First-principles data

Within r²SCAN+rVV10, a-Si₀.₆₄Zr₀.₁₇Ca₀.₁Al₀.₀₉O₁.₁₇N₀.₄₆ (remark: a learned potential made the glass) is found to have a harmonic heat capacity at 500 K of 0.818 J g⁻¹ K⁻¹ and a harmonic heat capacity at 600 K of 0.865 J g⁻¹ K⁻¹.

Within r²SCAN+rVV10, a-Al₂O₃–ZrO₂–MgO (44.9 mol% Al₂O₃, 34.8 mol% ZrO₂, 20.3 mol% MgO) (remark: a learned potential made the glass) is found to have a harmonic heat capacity at 500 K of 0.812 J g⁻¹ K⁻¹ and a harmonic heat capacity at 600 K of 0.850 J g⁻¹ K⁻¹.

Within r²SCAN+rVV10, a-Ge₂₄As₁₀Te₅₈Se₈ (at.%) (remark: a learned potential made the glass) is found to have a harmonic heat capacity at 100 K of 0.183 J g⁻¹ K⁻¹, a harmonic heat capacity at 150 K of 0.208 J g⁻¹ K⁻¹, a harmonic heat capacity at 200 K of 0.220 J g⁻¹ K⁻¹, a harmonic heat capacity at 250 K of 0.226 J g⁻¹ K⁻¹, a harmonic heat capacity at room temperature of 0.229 J g⁻¹ K⁻¹ and a harmonic heat capacity at 400 K of 0.232 J g⁻¹ K⁻¹.

a-Co₆₁Ti₁₉B₂₀ (at.%) was studied in r2SCAN (remark: a learned potential made the glass), where its harmonic heat capacity at 100 K equals 0.232 J g⁻¹ K⁻¹, its harmonic heat capacity at 150 K equals 0.331 J g⁻¹ K⁻¹, its harmonic heat capacity at 200 K equals 0.391 J g⁻¹ K⁻¹, its harmonic heat capacity at 250 K equals 0.429 J g⁻¹ K⁻¹, its harmonic heat capacity at room temperature equals 0.454 J g⁻¹ K⁻¹ and its harmonic heat capacity at 400 K equals 0.483 J g⁻¹ K⁻¹.

Within r²SCAN+rVV10, amorphous Si21In11Te68 (remark: a learned potential made the glass) is found to have a harmonic heat capacity at 100 K of 0.170 J g⁻¹ K⁻¹, a harmonic heat capacity at 150 K of 0.196 J g⁻¹ K⁻¹, a harmonic heat capacity at 200 K of 0.210 J g⁻¹ K⁻¹, a harmonic heat capacity at 250 K of 0.218 J g⁻¹ K⁻¹, a harmonic heat capacity at room temperature of 0.223 J g⁻¹ K⁻¹ and a harmonic heat capacity at 400 K of 0.229 J g⁻¹ K⁻¹.

Within r²SCAN+rVV10, a-B₂O₃–SiO₂–MgO (46 mol% B₂O₃, 29.2 mol% SiO₂, 24.8 mol% MgO) (remark: a learned potential made the glass) is found to have a harmonic heat capacity at 500 K of 1.14 J g⁻¹ K⁻¹ and a harmonic heat capacity at 600 K of 1.23 J g⁻¹ K⁻¹.

a-Ge₁₇Sb₅₁Te₆Se₂₆ (at.%) was studied in r²SCAN+rVV10 (remark: a learned potential made the glass), where its harmonic heat capacity at 100 K equals 0.189 J g⁻¹ K⁻¹, its harmonic heat capacity at 150 K equals 0.215 J g⁻¹ K⁻¹, its harmonic heat capacity at 200 K equals 0.226 J g⁻¹ K⁻¹, its harmonic heat capacity at 250 K equals 0.232 J g⁻¹ K⁻¹, its harmonic heat capacity at room temperature equals 0.235 J g⁻¹ K⁻¹ and its harmonic heat capacity at 400 K equals 0.238 J g⁻¹ K⁻¹.

Within r²SCAN+rVV10, a-ZrO₂-TiO₂ (molar ratio 67:33) (remark: a learned potential made the glass) is found to have a harmonic heat capacity at 100 K of 0.188 J g⁻¹ K⁻¹, a harmonic heat capacity at 150 K of 0.304 J g⁻¹ K⁻¹, a harmonic heat capacity at 200 K of 0.396 J g⁻¹ K⁻¹, a harmonic heat capacity at 250 K of 0.463 J g⁻¹ K⁻¹, a harmonic heat capacity at room temperature of 0.512 J g⁻¹ K⁻¹ and a harmonic heat capacity at 400 K of 0.575 J g⁻¹ K⁻¹.

Within r²SCAN+rVV10, a-As₃₃Se₆₇ (at.%) (remark: a learned potential made the glass) is found to have a harmonic heat capacity at 500 K of 0.315 J g⁻¹ K⁻¹ and a harmonic heat capacity at 600 K of 0.317 J g⁻¹ K⁻¹.

Within r²SCAN+rVV10, a-Ga₂₄Sb₁₈Te₂₅Se₃₃ (at.%) (remark: a learned potential made the glass) is found to have a harmonic heat capacity at 100 K of 0.192 J g⁻¹ K⁻¹, a harmonic heat capacity at 150 K of 0.223 J g⁻¹ K⁻¹, a harmonic heat capacity at 200 K of 0.237 J g⁻¹ K⁻¹, a harmonic heat capacity at 250 K of 0.244 J g⁻¹ K⁻¹, a harmonic heat capacity at room temperature of 0.248 J g⁻¹ K⁻¹ and a harmonic heat capacity at 400 K of 0.252 J g⁻¹ K⁻¹.

melt-quenched amorphous Al0.61Mg0.23Ca0.16OxNy (N/(N+O) = 0.47) was studied in r²SCAN+rVV10 (remark: a learned potential made the glass), where its harmonic heat capacity at 100 K equals 0.241 J g⁻¹ K⁻¹, its harmonic heat capacity at 150 K equals 0.419 J g⁻¹ K⁻¹, its harmonic heat capacity at 200 K equals 0.572 J g⁻¹ K⁻¹, its harmonic heat capacity at 250 K equals 0.694 J g⁻¹ K⁻¹, its harmonic heat capacity at room temperature equals 0.787 J g⁻¹ K⁻¹ and its harmonic heat capacity at 400 K equals 0.912 J g⁻¹ K⁻¹.

a-SiO₂–Na₂O–Al₂O₃ (58.2 mol% SiO₂, 22.7 mol% Na₂O, 19.1 mol% Al₂O₃) was studied in r²SCAN+rVV10 (remark: a learned potential made the glass), where its harmonic heat capacity at 500 K equals 1.02 J g⁻¹ K⁻¹ and its harmonic heat capacity at 600 K equals 1.07 J g⁻¹ K⁻¹.

a-SiO₂–Al₂O₃ (89.5 mol% SiO₂, 10.5 mol% Al₂O₃) was studied in r²SCAN+rVV10 (remark: a learned potential made the glass), where its harmonic heat capacity at 100 K equals 0.264 J g⁻¹ K⁻¹, its harmonic heat capacity at 150 K equals 0.416 J g⁻¹ K⁻¹, its harmonic heat capacity at 200 K equals 0.545 J g⁻¹ K⁻¹, its harmonic heat capacity at 250 K equals 0.653 J g⁻¹ K⁻¹, its harmonic heat capacity at room temperature equals 0.744 J g⁻¹ K⁻¹ and its harmonic heat capacity at 400 K equals 0.882 J g⁻¹ K⁻¹.

Within r²SCAN+rVV10, amorphous Al80Mg15Si5 oxide (remark: a learned potential made the glass) is found to have a harmonic heat capacity at 500 K of 1.02 J g⁻¹ K⁻¹ and a harmonic heat capacity at 600 K of 1.08 J g⁻¹ K⁻¹.

Within r²SCAN+rVV10, amorphous Sb34Ge17Se49 (remark: a learned potential made the glass) is found to have a harmonic heat capacity at 100 K of 0.202 J g⁻¹ K⁻¹, a harmonic heat capacity at 150 K of 0.233 J g⁻¹ K⁻¹, a harmonic heat capacity at 200 K of 0.248 J g⁻¹ K⁻¹, a harmonic heat capacity at 250 K of 0.255 J g⁻¹ K⁻¹, a harmonic heat capacity at room temperature of 0.259 J g⁻¹ K⁻¹ and a harmonic heat capacity at 400 K of 0.264 J g⁻¹ K⁻¹.

amorphous 81.5SiO₂·18.5Na₂O was studied in r²SCAN+rVV10 (remark: a learned potential made the glass), where its harmonic heat capacity at 500 K equals 1.00 J g⁻¹ K⁻¹ and its harmonic heat capacity at 600 K equals 1.06 J g⁻¹ K⁻¹.

Within r²SCAN+rVV10, amorphous B58H33Si9 at 1.526 g/cm³ (remark: a learned potential made the glass) is found to have a harmonic heat capacity at 100 K of 0.251 J g⁻¹ K⁻¹, a harmonic heat capacity at 150 K of 0.466 J g⁻¹ K⁻¹, a harmonic heat capacity at 200 K of 0.715 J g⁻¹ K⁻¹, a harmonic heat capacity at 250 K of 0.967 J g⁻¹ K⁻¹, a harmonic heat capacity at room temperature of 1.20 J g⁻¹ K⁻¹ and a harmonic heat capacity at 400 K of 1.56 J g⁻¹ K⁻¹.

a-TiO₂–Ta₂O₅–ZnO (78.5 mol% TiO₂, 7.5 mol% Ta₂O₅, 14 mol% ZnO) was studied in r²SCAN+rVV10 (remark: a learned potential made the glass), where its harmonic heat capacity at 500 K equals 0.649 J g⁻¹ K⁻¹ and its harmonic heat capacity at 600 K equals 0.673 J g⁻¹ K⁻¹.

Within r²SCAN+rVV10, a-Sb₃₃Se₆₇ (at.%) (remark: a learned potential made the glass) is found to have a harmonic heat capacity at 500 K of 0.264 J g⁻¹ K⁻¹ and a harmonic heat capacity at 600 K of 0.265 J g⁻¹ K⁻¹.

Within r²SCAN+rVV10, a-Ge₃₄Sb₃₄Se₃₂ (at.%) (remark: a learned potential made the glass) is found to have a harmonic heat capacity at 100 K of 0.200 J g⁻¹ K⁻¹, a harmonic heat capacity at 150 K of 0.234 J g⁻¹ K⁻¹, a harmonic heat capacity at 200 K of 0.249 J g⁻¹ K⁻¹, a harmonic heat capacity at 250 K of 0.257 J g⁻¹ K⁻¹, a harmonic heat capacity at room temperature of 0.262 J g⁻¹ K⁻¹ and a harmonic heat capacity at 400 K of 0.267 J g⁻¹ K⁻¹.

a-As₂₂Te₄₉S₂₉ (at.%) was studied in r²SCAN+rVV10 (remark: a learned potential made the glass), where its harmonic heat capacity at 100 K equals 0.202 J g⁻¹ K⁻¹, its harmonic heat capacity at 150 K equals 0.235 J g⁻¹ K⁻¹, its harmonic heat capacity at 200 K equals 0.252 J g⁻¹ K⁻¹, its harmonic heat capacity at 250 K equals 0.262 J g⁻¹ K⁻¹, its harmonic heat capacity at room temperature equals 0.268 J g⁻¹ K⁻¹ and its harmonic heat capacity at 400 K equals 0.274 J g⁻¹ K⁻¹.

a-Y₀.₃₉Hf₀.₃₁Zr₀.₃O₁.₁₂N₀.₄₆ was studied in r²SCAN+rVV10 (remark: a learned potential made the glass), where its harmonic heat capacity at 100 K equals 0.148 J g⁻¹ K⁻¹, its harmonic heat capacity at 150 K equals 0.223 J g⁻¹ K⁻¹, its harmonic heat capacity at 200 K equals 0.281 J g⁻¹ K⁻¹, its harmonic heat capacity at 250 K equals 0.322 J g⁻¹ K⁻¹, its harmonic heat capacity at room temperature equals 0.352 J g⁻¹ K⁻¹ and its harmonic heat capacity at 400 K equals 0.389 J g⁻¹ K⁻¹.

Within r2SCAN, a-Ni₇₆Cu₁₁Si₁₃ (at.%) (remark: a learned potential made the glass; some cells are partly ordered) is found to have a harmonic heat capacity at 500 K of 0.437 J g⁻¹ K⁻¹ and a harmonic heat capacity at 600 K of 0.442 J g⁻¹ K⁻¹.

Within r²SCAN+rVV10, a-C₂₉H₃₅Si₃₆ (2.078 g/cm3) (remark: a learned potential made the glass) is found to have a harmonic heat capacity at 500 K of 1.24 J g⁻¹ K⁻¹ and a harmonic heat capacity at 600 K of 1.34 J g⁻¹ K⁻¹.

a-Si₂₄C₅₂O₅H₁₉ (at.%, 2.405 g/cm3) was studied in r²SCAN+rVV10 (remark: a learned potential made the glass), where its harmonic heat capacity at 100 K equals 0.186 J g⁻¹ K⁻¹, its harmonic heat capacity at 150 K equals 0.353 J g⁻¹ K⁻¹, its harmonic heat capacity at 200 K equals 0.516 J g⁻¹ K⁻¹, its harmonic heat capacity at 250 K equals 0.667 J g⁻¹ K⁻¹, its harmonic heat capacity at room temperature equals 0.803 J g⁻¹ K⁻¹ and its harmonic heat capacity at 400 K equals 1.02 J g⁻¹ K⁻¹.

Within r2SCAN, amorphous W79B21 (remark: a learned potential made the glass) is found to have a harmonic heat capacity at 500 K of 0.160 J g⁻¹ K⁻¹ and a harmonic heat capacity at 600 K of 0.163 J g⁻¹ K⁻¹.

a-SnO₂–Al₂O₃–In₂O₃ (85.7 mol% SnO₂, 9.7 mol% Al₂O₃, 4.6 mol% In₂O₃) was studied in r²SCAN+rVV10 (remark: a learned potential made the glass), where its harmonic heat capacity at 100 K equals 0.158 J g⁻¹ K⁻¹, its harmonic heat capacity at 150 K equals 0.241 J g⁻¹ K⁻¹, its harmonic heat capacity at 200 K equals 0.309 J g⁻¹ K⁻¹, its harmonic heat capacity at 250 K equals 0.360 J g⁻¹ K⁻¹, its harmonic heat capacity at room temperature equals 0.398 J g⁻¹ K⁻¹ and its harmonic heat capacity at 400 K equals 0.448 J g⁻¹ K⁻¹.

a-Cu₅₇Y₄₃ (at.%) was studied in r2SCAN (remark: a learned potential made the glass), where its harmonic heat capacity at 100 K equals 0.254 J g⁻¹ K⁻¹, its harmonic heat capacity at 150 K equals 0.294 J g⁻¹ K⁻¹, its harmonic heat capacity at 200 K equals 0.311 J g⁻¹ K⁻¹, its harmonic heat capacity at 250 K equals 0.319 J g⁻¹ K⁻¹, its harmonic heat capacity at room temperature equals 0.324 J g⁻¹ K⁻¹ and its harmonic heat capacity at 400 K equals 0.329 J g⁻¹ K⁻¹.

amorphous Ti38Ba31Nb31 oxide was studied in r²SCAN+rVV10 (remark: a learned potential made the glass), where its harmonic heat capacity at 500 K equals 0.530 J g⁻¹ K⁻¹ and its harmonic heat capacity at 600 K equals 0.548 J g⁻¹ K⁻¹.

a-Si₀.₈Al₀.₂O₀.₄₁N was studied in r²SCAN+rVV10 (remark: a learned potential made the glass), where its harmonic heat capacity at 100 K equals 0.178 J g⁻¹ K⁻¹, its harmonic heat capacity at 150 K equals 0.334 J g⁻¹ K⁻¹, its harmonic heat capacity at 200 K equals 0.477 J g⁻¹ K⁻¹, its harmonic heat capacity at 250 K equals 0.602 J g⁻¹ K⁻¹, its harmonic heat capacity at room temperature equals 0.707 J g⁻¹ K⁻¹ and its harmonic heat capacity at 400 K equals 0.864 J g⁻¹ K⁻¹.

a-Co₇₀B₆P₁₇C₇ (at.%) was studied in r2SCAN (remark: a learned potential made the glass), where its harmonic heat capacity at 100 K equals 0.229 J g⁻¹ K⁻¹, its harmonic heat capacity at 150 K equals 0.326 J g⁻¹ K⁻¹, its harmonic heat capacity at 200 K equals 0.386 J g⁻¹ K⁻¹, its harmonic heat capacity at 250 K equals 0.424 J g⁻¹ K⁻¹, its harmonic heat capacity at room temperature equals 0.448 J g⁻¹ K⁻¹ and its harmonic heat capacity at 400 K equals 0.476 J g⁻¹ K⁻¹.

a-HfO₂–Sc₂O₃–Ta₂O₅ (86.4 mol% HfO₂, 8 mol% Sc₂O₃, 5.7 mol% Ta₂O₅) was studied in r²SCAN+rVV10 (remark: a learned potential made the glass), where its harmonic heat capacity at 100 K equals 0.122 J g⁻¹ K⁻¹, its harmonic heat capacity at 150 K equals 0.183 J g⁻¹ K⁻¹, its harmonic heat capacity at 200 K equals 0.231 J g⁻¹ K⁻¹, its harmonic heat capacity at 250 K equals 0.266 J g⁻¹ K⁻¹, its harmonic heat capacity at room temperature equals 0.293 J g⁻¹ K⁻¹ and its harmonic heat capacity at 400 K equals 0.326 J g⁻¹ K⁻¹.